DFT results

With DFT (PBEsol), we obtain for Li2TeS3 (space group Cc) an E<sub>f</sub> of -0.73 eV/atom.
Calculations on GeLuTe (space group P4/nmm) with PET-MAD-S 1.6 (machine-learned potential) yield an E<sub>f</sub> of -0.96 eV/atom.